First-principles data

At the PBE level, rhombohedral NbCo3B2 (R-3m) shows a volume per atom of 9.8 Å³/atom.